First-principles data

Nb2Te2S (P2_1/m, No. 11) by r2SCAN+rVV10 => magnetization M 0.00 μB/atom
CsSmSiS4 (P2_12_12_1, No. 19) by HSE06 hybrid DFT (remark: 4f levels left out) => calculated electronic band gap 3.82 eV